DFT results

With PBE, we obtain for a slab model of the (10-10) surface of MoN2Ti (approximately 7 Å thick, with As on the outermost N sites) a WF of 4.9 eV.